First-principles data

Task: estimate the r2SCAN result for a Ni substitutional on Y in rhombohedral yttrium oxyfluoride.
Answer: Ni–O nearest-neighbour bond length for charge +2 1.81 Å, displacement of Ni from the lattice site in charge state +2 0.66 Å, Ni–O nearest-neighbour bond length for charge 0 1.89 Å, displacement of Ni from the lattice site in charge state 0 0.55 Å, Ni–O nearest-neighbour bond length for charge -1 1.99 Å and displacement of Ni from the lattice site in charge state -1 0.51 Å

Task: estimate the DD-RSH-CAM result for Ni on Ce's site in ceria (CeO2) (Fm-3m) (remark: this charge state isn't settled).
Answer: Ni–O nearest-neighbour bond length for charge +6 1.87 Å, displacement of Ni from the lattice site in charge state +6 1.12 Å, Ni–O nearest-neighbour bond length for charge +5 1.96 Å, displacement of Ni from the lattice site in charge state +5 0.78 Å, Ni–O nearest-neighbour bond length for charge +1 2.02 Å and displacement of Ni from the lattice site in charge state +1 0.84 Å